Simulation summary

Crystal & Symmetry & Functional & Length of lattice vector a [angstrom] & c lattice constant [angstrom] & Density [g cm⁻³] & Average nearest-neighbor distance [angstrom] \\
\hline
NaSnP & P3m1 & r2SCAN meta-GGA & 3.890 & 5.875 & 3.725 & 2.714 \\